Calculated properties

## monoclinic ZrO2 (space group P21/c), Ca on Zr's site next to Ta on Zr's site, charge -2, spin 1/2, about C1 symmetry, nucleus: Zr with 7 O at 1.98 to 2.34 Å, 3.9 Å from the atom with the most spin
HSE results
remark: hardly checked against measurements for such a metal; the isotropic part is numerically unsure by about 3 MHz; the isotropic part lacks core polarization
zirconium-91 principal hyperfine coupling (smallest in magnitude): 4.14 MHz
zirconium-91 principal hyperfine coupling (intermediate in magnitude): 5.84 MHz
largest-magnitude principal value of the ⁹¹Zr hyperfine tensor: 8.59 MHz